1. Au₅Mg₄Sc (P4/mmm, #123): r2SCAN meta-GGA field gradient Vzz (Sc) -0.48 ×10²¹ V/m², field gradient's asymmetry (Sc) 0.00, quadrupole coupling size (Sc) 2.55 MHz, highest NQR line (Sc) 0.547 MHz
2. AlTlSi₃O₈ (P1̄, #2): r2SCAN meta-GGA mean Bader charge (Tl) 0.85 e, mean Bader charge (Al) 2.59 e, mean Bader charge (Si) 3.35 e, mean Bader charge (O) -1.69 e
3. Ra2PbThO6 (R-3): r2SCAN+SOC valence spin splitting 0.00 meV, valence spin splitting coefficient α 0.00 eV Å, conduction spin splitting 0.00 meV, conduction spin splitting coefficient α 0.00 eV Å
4. Mo₂Er₂C₃ (C2/m, #12): r2SCAN meta-GGA bulk modulus 172 GPa
5. CrNaGe₂O₆ (C2/c, #15): r2SCAN+U shifted to the HSE06 gap refractive index at long wavelengths 1.81, electronic permittivity 3.29, refractive index at 589 nm 1.84, birefringence at long wavelengths 0.033, birefringence at 589 nm 0.036, Abbe number 41
6. Ir₂Y₂Ge (C2/c, #15): r2SCAN meta-GGA formation energy -0.95 eV per atom
7. NbMnSr₂O₆ (I4/m, #87): r2SCAN+U field gradient Vzz (Sr) -2.45 ×10²¹ V/m², field gradient's asymmetry (Sr) 0.00, quadrupole coupling size (Sr) 18.1 MHz, highest NQR line (Sr) 3.02 MHz, field gradient Vzz (Mn) -3.41 ×10²¹ V/m², field gradient's asymmetry (Mn) 0.01
8. BiMnSe2I (C2/m): r2SCAN+rVV10 sizes of spin moments (with spin-orbit coupling, Mn) 4.38 μB